DFT results

reduced-density amorphous InGaZnO4 (ρ = 5.53 g cm⁻³), In atom (with a share of the trapped electrons; neighbours O at 2.11, 2.13 and 2.41 Å; nearest metal Zn at 2.61 Å; 4.38 Å from the defect) at interstitial H (charge -1; as a hydroxyl; nearest metals Zn at 2.5 Å, Zn at 2.5 Å, Zn at 2.7 Å, Zn at 3.2 Å and Zn at 3.6 Å) by DFT (r2SCAN) (remark: such values missed their lab check, which had only other elements; a learned potential made the glass; it may ionize in a larger cell; metals trap two of the electrons, and in HSE06 such forms are almost never as stable as charge +1; includes a lasting rearrangement of the glass; the sign means little, as η is near 1) => ¹¹⁵In NMR quadrupolar coupling parameter C_Q 409 MHz, EFG asymmetry parameter η 0.97